First-principles data

When Rb$_2$InBiBr$_4$Cl$_2$ [P1] is calculated with HSE, the energy of formation is -1.35 eV/atom.
We ran optB88-vdW on a bismuth-for-tin substitution in ScPt$_9$Sn$_2$ [P4/mmm] (1/4 substitution) (remark: doubtful: it includes the strain energy of another functional's geometry) and found that its substitution energy is 1.57 eV.